Task: estimate the DD-RSH-CAM result for interstitial Ru in ordered In₀.₂₅Al₀.₇₅P (P-43m) (atomically ordered alloy) (remark: a lower state may be missing; less sure for a partly filled d or f shell; this method missed its lab check).
Answer: (+1/+2) level relative to the valence band maximum 0.72 eV, (+1/+2) level's depth below the conduction band minimum 1.83 eV, (0/+1) level relative to the valence band maximum 1.22 eV and (0/+1) level's depth below the conduction band minimum 1.32 eV